{"compound": "amorphous mixed oxide of indium, gallium and zinc in the atomic proportions 1:2:1", "system": "In atom (bonded to 5 O; to 6 O without the defect; 3.87 Å from the defect) at interstitial H (charge -1; as H on metal; nearest metals Zn at 1.6 Å, In at 1.9 Å, Ga at 2.8 Å, In at 2.9 Å and In at 2.9 Å)", "method": "r²SCAN", "remark": "such values missed their lab check, which had only other elements; a learned potential made the glass; usually not the lowest form at this charge", "QCC C_Q for In-115 [MHz]": -353, "asymmetry parameter of the nuclear quadrupole interaction": 0.86}
{"compound": "low-density a-InGaZnO4 (ρ = 5.24 g/cm³)", "system": "In atom (with a share of the trapped electrons; neighbours O at 2.13, 2.29 and 2.50 Å; nearest metal Zn at 3.02 Å; 3.78 Å from the defect) at interstitial H (charge -1; as a hydroxyl; nearest metals Zn at 2.5 Å, In at 2.7 Å, In at 2.9 Å, Zn at 3.0 Å and In at 3.4 Å)", "method": "r²SCAN", "remark": "such values missed their lab check, which had only other elements; a learned potential made the glass; the structure isn't a minimum in HSE06; it may ionize in a larger cell; metals trap two of the electrons, and in HSE06 such forms are almost never as stable as charge +1", "QCC C_Q for In-115 [MHz]": -365, "asymmetry parameter of the nuclear quadrupole interaction": 0.55}
{"compound": "amorphous mixed oxide of indium, gallium and zinc in the atomic proportions 10:1:1", "system": "In atom (bonded to 6 O; 3.56 Å from the defect) at an O vacancy (charge +2; the missing O was bonded to 3 In and 1 Zn; nearest metals Zn at 2.1 Å, In at 2.2 Å, In at 2.3 Å, In at 2.3 Å and Ga at 3.4 Å)", "method": "r²SCAN", "remark": "such values missed their lab check, which had only other elements; a learned potential made the glass", "QCC C_Q for In-115 [MHz]": 132, "asymmetry parameter of the nuclear quadrupole interaction": 0.86}
{"compound": "amorphous In-Ga oxide (In:Ga = 1:1)", "system": "In atom (bonded to 5 O; 3.50 Å from the defect) at interstitial H (charge -1; as a hydroxyl; nearest metals Ga at 2.5 Å, In at 2.6 Å, Ga at 2.8 Å, In at 3.2 Å and In at 3.3 Å)", "method": "HSE06 on r2SCAN geometries", "remark": "such values missed their lab check, which had only other elements; a learned potential made the glass; metals trap two of the electrons, and in HSE06 such forms are almost never as stable as charge +1", "QCC C_Q for In-115 [MHz]": -170}
{"compound": "amorphous In-Ga-O with In:Ga = 2:1", "system": "In atom (bonded to 6 O at 2.06 to 2.57 Å), quenched, defect-free, sample ID 1", "method": "r2SCAN with semicore states", "remark": "such values missed their lab check, which had only other elements; a learned potential made the glass", "QCC C_Q for In-115 [MHz]": 257}
{"compound": "amorphous mixed oxide of indium, gallium and zinc in the atomic proportions 5:1:3", "system": "In atom (with a share of the trapped electrons; neighbours O at 2.10, 2.23 and 2.26 Å; nearest metal Zn at 2.55 Å; 2.17 Å from the defect) at an O vacancy holding one H (charge -1; as H on metal; the missing O was bonded to 2 In, 1 Ga and 1 Zn; nearest metals Ga at 2.0 Å, In at 2.2 Å, In at 2.2 Å, Zn at 2.3 Å and In at 3.4 Å)", "method": "r²SCAN", "remark": "such values missed their lab check, which had only other elements; a learned potential made the glass; it may ionize in a larger cell; metals trap two of the electrons, and in HSE06 such forms are almost never as stable as charge +1", "QCC C_Q for In-115 [MHz]": -415, "asymmetry parameter of the nuclear quadrupole interaction": 0.41}
{"compound": "amorphous In2O3", "system": "In atom (bonded to 4 O at 2.02 to 2.15 Å), quenched, defect-free, sample ID 2", "method": "r²SCAN", "remark": "such values missed their lab check, which had only other elements; a learned potential made the glass", "QCC C_Q for In-115 [MHz]": 192, "asymmetry parameter of the nuclear quadrupole interaction": 0.76}
{"compound": "amorphous mixed oxide of indium, gallium and zinc in the atomic proportions 3:1:1", "system": "In atom (bonded to 5 O at 2.07 to 2.16 Å), quenched, defect-free, sample ID 1", "method": "r2SCAN with semicore states", "remark": "such values missed their lab check, which had only other elements; a learned potential made the glass", "QCC C_Q for In-115 [MHz]": 184}